Computed values

compound  symmetry  case  theory  remark  total spin moment ms of the cell [μ_B]  largest on-site spin moment [μ_B]
FeSi-type ruthenium monosilicide  P213  Se-on-Ru substitution, substituted fraction x = 1/16  r²SCAN  -  2  0.223
IrN2  P21/c  Er substituting for Ir, 1 in 12  r²SCAN  -  3  2.869
AgInSe2O8  C2/m  F substituting for O (site 2 of 3), 1 in 32  LDA  -  1  0.416
In2Al2PAs3  P-4m2  Si substituting for P, 1 in 4  GGA-PBEsol  doubtful  0.244  0.051